Simulation summary

Crystal	Symmetry	System	Functional	Remark	Result
Lu2O2(O2)	C2/m	O vacancy, site 4i at 0.4 0 0.55, in equilibrium with the phases into which the crystal would decompose	r2SCAN with HSE06 band edges	-	formation energy at the VBM for charge state 0 0.78 eV; formation energy at the VBM for charge state -1 3.55 eV; formation energy at the VBM for charge state -2 6.63 eV; formation energy at the VBM for charge state -3 9.98 eV; formation energy at the VBM for charge state -4 13.65 eV
Ge1 In7 Ir1 O8	F-43m	oxygen vacancy (V_O), site 16e at 0.6 0.6 0.6, in the growth that favours it most	r2SCAN with HSE06 band edges	-	formation energy at the VBM for charge state +2 -1.72 eV; formation energy at the VBM for charge state 0 0.67 eV
8H-ZnS	P63mc	Li on Zn's site, site 2b at 1/3 2/3 0.12, in the growth that favours it most	r2SCAN with HSE06 band edges	further charges may be stable	formation energy at the VBM for charge state +1 1.38 eV; formation energy at the VBM for charge state 0 1.10 eV; formation energy at the VBM for charge state -1 1.53 eV
O9 S2 Tl1 V1	P212121	interstitial thallium (Tl_i), in the growth that favours it most	r2SCAN with HSE06 band edges	further charges may be stable	formation energy at the VBM for charge state +1 -1.39 eV; formation energy at the VBM for charge state 0 0.49 eV
Mg2ZnSe2S	Cmc21	interstitial H, in the growth that favours it most	r2SCAN with HSE06 band edges	-	formation energy at the VBM for charge state +1 0.18 eV; formation energy at the VBM for charge state 0 2.88 eV; formation energy at the VBM for charge state -1 4.31 eV
Ba2MgGa2P4	C2/m	C on P's site, site 4i at 0.21 0 0.18, in the growth that favours it most	r2SCAN with HSE06 band edges	-	formation energy at the VBM for charge state +1 1.77 eV; formation energy at the VBM for charge state -1 2.84 eV
As4 Cd1 Ge1 In2	I-42m	vanadium at the indium position, in the growth that favours it most	r2SCAN+rVV10 with HSE06 band edges	-	formation energy at the VBM for charge state +2 1.68 eV; formation energy at the VBM for charge state +1 1.16 eV; formation energy at the VBM for charge state 0 1.03 eV; formation energy at the VBM for charge state -1 2.10 eV
Ca2Al2Sn2O9	Pbcn	La on Ca's site, in the growth that favours it most	r2SCAN with HSE06 band edges	further charges may be stable	formation energy at the VBM for charge state +1 -3.01 eV; formation energy at the VBM for charge state -1 6.98 eV